Computed values

We ran PET-OMat-S (machine-learned potential) on AlFeGe (P4/nmm) and found that its incompressibility is 128 GPa. We ran PBEsol+D3 on LiCsTeBr$_{6}$ (P312) and found that its incompressibility is 14 GPa. When K2HfF4Cl2 (C2/m) is calculated with PET-MAD-S 1.6 (machine-learned potential), the incompressibility is 22 GPa. We ran DFT (PBEsol) on PtIrMoW (Pmmm) and found that its incompressibility is 338 GPa. We ran PET-OMat-S (machine-learned potential) on RhMnTiGe (F$\bar{4}$3m) and found that its incompressibility is 191 GPa. When Bi$_{6}$Ag$_{3}$Pt$_{2}$Ni (R$\bar{3}$) is calculated with DFT (PBEsol), the incompressibility is 86 GPa. When AlMo$_{2}$ (Cmcm) is calculated with PET-OMat-S (machine-learned potential), the incompressibility is 185 GPa. We ran DFT (PBEsol) on Sr2ThCu2S5 (C2/m) and found that its incompressibility is 54 GPa. When AgZnAu$_{4}$Cd$_{2}$Ba$_{2}$ (C222) is calculated with hybrid DFT (HSE06), the incompressibility is 52 GPa. When MoZrTiSi$_{6}$ (P2) is calculated with DFT (PBEsol), the incompressibility is 167 GPa. When Zn$_{2}$La$_{3}$Ge (P4/mmm) is calculated with SevenNet-l3i5 (machine-learned potential), the incompressibility is 50 GPa. We ran rVV10 on SnHf$_{2}$S$_{4}$Te$_{2}$ (Cm) and found that its incompressibility is 23 GPa.